Computed values

NiMo3Al2B4 (Cm) was studied in vdW-DF (remark: doubtful: it includes the strain energy of another functional's geometry), where its excess enthalpy over a mechanical mixture of Cmmm Ni2AlB2 and Cmmm Mo2AlB2 equals 51.98 meV atom⁻¹.